First-principles data

Within r²SCAN+rVV10, antipolar orthorhombic (Pbca) ZrO2 with Ge on 6.25% of the cation sites, with the dopants filling adjacent cation planes in turn, normal to the polar phase's c axis (unstrained Zr30Ge2O64 supercell) is found to have a volume per cation of 33.29 Å3.

Within r²SCAN+rVV10, Sn-doped monoclinic Hf0.5Zr0.5O2 (P21/c) with 6.25% of cation sites substituted (0% biaxial strain relative to the polar phase's (111) plane, lowest-energy orientation for this phase, one Hf15Zr15Sn2O64 SQS cell) (remark: the monoclinic phase is strongly distorted) is found to have a volume per cation of 35.26 Å3 and a mean in-plane stress (tensile positive) of 2.5 GPa.

Within r²SCAN+rVV10, tetragonal (P42/nmc) HfO2 with Mg on 3.12% of the cation sites and compensating vacancies on 1.56% of the O sites (clamped to the polar phase's (111) plane at -3% biaxial strain, in its own lowest orientation, one quasi-random Hf31MgO63 cell) (remark: the tetragonal cell is distorted, and is tetragonal only on average) is found to have a volume per cation of 33.78 Å3 and a mean in-plane stress (tensile positive) of 0.7 GPa.

Within r²SCAN+rVV10, Y-doped layered hexagonal Al0.75Sc0.25N (16.7% of cation sites, layers held flat) (epitaxially strained to the (0001) plane of the wurtzite phase at +2% biaxial strain, single Al28Sc12Y8N48 SQS) is found to have a volume per cation of 23.04 Å3, a c/a axial ratio of 1.332 and a mean in-plane stress (tensile positive) of -10.2 GPa.

wurtzite GaN with Sr on 4.17% of the cation sites and Hf on 4.17% of the cation sites (stress-free, one quasi-random Ga44Sr2Hf2N48 cell) was studied in r²SCAN+rVV10, where its volume per cation equals 23.52 Å3, its c/a axial ratio equals 1.617 and its ⟨u⟩ equals 0.3786.

Within r²SCAN+rVV10, polar orthorhombic HfO2 (space group Pca2₁) (biaxial strain +1% in the (001) film plane, domain-wall-free switching along the path that swaps polar and spacer layers) (remark: the band's highest image may be no saddle) is found to have a saddle-point volume per cation site of 33.70 Å3 and a computed Eg (at the transition state) of 5.27 eV.

Within r²SCAN+rVV10, charge-compensated Gd-doped tetragonal ZrO2 (P42/nmc) with Gd on 6.25% of cation sites and vacancies on 1.56% of O sites (+2% biaxial strain relative to the polar phase's (111) plane, lowest-energy orientation for this phase, one Zr30Gd2O63 SQS cell) (remark: the tetragonal cell is distorted, and is tetragonal only on average) is found to have a volume per cation of 34.62 Å3 and a mean in-plane stress (tensile positive) of 4.2 GPa.

ZrO2:(Sc,V) in the polar Pca2₁ phase, on 9.38% and 9.38% of cation sites respectively (σ = 0, single SQS configuration, Zr26Sc3V3O64) was studied in r²SCAN+rVV10, where its volume per cation equals 33.68 Å3 and its ⟨δ_polar⟩ of the anions from fluorite sites equals 0.233 angstrom.